Simulation summary

At the DFT-PBEsol level, randomly placed Nb atoms on Al sites in Al (Fm-3m) (2.9 per 100 lattice sites) shows a shortest distance from Nb to the nearest Nb of 2.81 Å, a shortest distance from Nb to the nearest Al of 2.75 Å and a shortest distance from Al to the nearest Al of 2.72 Å.

According to ωB97X-D3(BJ), the transition state of the gas-phase protolysis Co(acac)2 + HI → Co(acac)I + Hacac (quartet path; Hacac: acetylacetone (enol), acac: acetylacetonate) has a Co-O distance (breaking bond) of 2.00 Å, a Co-O Mayer bond order (breaking bond) of 0.75, a H-I distance (breaking bond) of 1.99 Å, a H-I Mayer bond order (breaking bond) of 0.52, a Co-I distance (forming bond) of 3.65 Å and a Co-I Mayer bond order (forming bond) of 0.09.